[harmonic transition-state theory on r²SCAN+rVV10//rev-vdW-DF2] elementary step MoO₂Br₂* → MoOBr₂* + O* on Zn-covered Mo(110) with 14.3 preadsorbed Zn atoms per nm², slab cell with a surface area of 1.12 nm² (remark: the same calculation in rev-vdW-DF2 missed its lab check on clean surfaces' barriers; DFT didn't follow the whole path; may be too fast, as any rise to the separated fragments isn't counted): log10 of the forward rate constant in s⁻¹ at 200 °C = -0.2, log10 of the forward rate constant in s⁻¹ at 300 °C = 2.0, log10 of the forward rate constant in s⁻¹ at 400 °C = 3.5, log10 of the fraction of gas-phase collisions with the surface that lead to reaction at 300 °C = -0.2
[DFT-r2SCAN] sphalerite (SZn), diffusion of interstitial O, path: the lowest for long-range travel, charge 0 (remark: not checked against measurements): migration barrier at a hydrostatic volumetric strain of -1.5% = 1.445 eV, migration barrier at a hydrostatic volumetric strain of +1.5% = 1.443 eV, diffusion barrier with -2% equibiaxial strain applied in the (001) plane (most favourable orientation) = 1.378 eV, diffusion barrier with +2% equibiaxial strain applied in the (001) plane (most favourable orientation) = 1.422 eV, lowest migration barrier over all orientations with uniaxial stress along [110] giving -1% strain = 1.443 eV, lowest migration barrier over all orientations with uniaxial stress along [110] giving +1% strain = 1.468 eV
[HSE06 on r²SCAN geometries] a-InGaZnO₄ (cooling rate 3 K/ps), O atom (neighbours Zn at 1.99 Å (which has 5 O), Zn at 2.03 Å (5 O), Zn at 2.06 Å (4 O), In at 2.19 Å (4 O); 3.07 Å from the defect) at an O vacancy holding one H (charge 0; as H on metal; the missing O was bonded to 1 In, 1 Ga and 1 Zn; nearest metals Ga at 2.0 Å, In at 2.0 Å, Zn at 2.1 Å, Zn at 2.8 Å and Ga at 3.0 Å) (remark: not checked against measurements; a learned potential made the glass; it may ionize in a larger cell; this form is never the stable one in HSE06): isotropic component of the ¹⁷O hyperfine tensor = -74.7 MHz, principal ¹⁷O HFCC (smallest in magnitude) = -63.9 MHz, ¹⁷O hyperfine coupling Ayy (intermediate-magnitude principal value) = -65.2 MHz, largest-magnitude principal value of the ¹⁷O hyperfine tensor = -95.0 MHz
[harmonic transition-state theory on r²SCAN+rVV10//rev-vdW-DF2] reaction Ti(N(CH3)2)(Cp)* → Ti(Cp)* + N(CH3)2* on Al-terminated γ-TiAl(110) (remark: the same calculation in rev-vdW-DF2 missed its lab check on barriers; the energy of spin polarization is rev-vdW-DF2's; the slab's lower magnetic state isn't used): log10 of the forward rate constant in s⁻¹ at 200 °C = 2.0, log10 of the forward rate constant in s⁻¹ at 300 °C = 4.0, log10 of the forward rate constant in s⁻¹ at 400 °C = 5.4, common logarithm of the rate constant of the back reaction in s⁻¹ per site, at 300 °C and unit coverages = 5.2
[HSE06 + transition-state theory with r²SCAN prefactors] an O vacancy in amorphous In2O3, 180-atom sample no. 5 (remark: a learned potential made the glass; not checked against measurements): log10 diffusion coefficient (cm²/s) of the defect with charge +2 at T = 100 °C = -17.0, log10 diffusion coefficient (cm²/s) of the defect with charge +2 at T = 200 °C = -13.8, log10 diffusion coefficient (cm²/s) of the defect with charge +2 at T = 300 °C = -11.7, log10 diffusion coefficient (cm²/s) of the defect with charge +2 at T = 400 °C = -10.2
[r²SCAN + spin-orbit coupling] Ba₃Bi₄Li₄ [Immm], structure optimized with r2SCAN, axes chosen so that c > b > a (remark: without dispersion, so weakly bound layers or chains may lie too far apart): G/A (ballistic) across (111) = 0.0902 ×10¹⁵ S/m²
[CCSD(T)//ωB97X-D3(BJ)] the gas-phase dissociative ionization e⁻ + Si2H4 → Si2H3 + H⁺ + 2 e⁻, parent molecule: disilene (remark: not checked against measurements): minimum energy thermochemically required for the reaction at 0 K = 17.04 eV
[optB88-vdW//rev-vdW-DF2] layer of NH adsorbed on the silicon-terminated (101̄1) face of hexagonal-phase MoSi₂, slab cell with a surface area of 1.07 nm² (remark: not checked against measurements; the surface itself rearranges; lies above a mixture of thinner and denser layers in rev-vdW-DF2; may be far too high, as forms that rebuild the surface were set aside): average formation energy per adsorbed species at 16.9 per square nanometre, relative to NH₃ and H₂ in the gas phase = -0.33 eV